First-principles data

Task: estimate the r2SCAN+rVV10 result for the lanthanum platinum antimonide La3PtSb [Pnma, #62].
Answer: nearest neighbours (La–Pt) 2.95 Å and nearest neighbours (La–Sb) 3.20 Å

Task: estimate the r²SCAN result for Mg5In2Sn2 [C2/m].
Answer: nearest neighbours (Mg–Sn) 3.02 Å and nearest neighbours (Mg–In) 3.05 Å

Task: estimate the r2SCAN+rVV10 result for C14H8Cl2N4O2 [C2/m, #12].
Answer: nearest neighbours (C–H) 1.08 Å, nearest neighbours (C–N) 1.32 Å, nearest neighbours (C–O) 1.34 Å, nearest neighbours (C–C) 1.38 Å and nearest neighbours (C–Cl) 1.73 Å

Q: What does r²SCAN give for ZrTi4Ir5 [P4/mmm]?
A: The nearest neighbours (Ti–Ir) is 2.61 Å and the nearest neighbours (Zr–Ir) is 2.94 Å.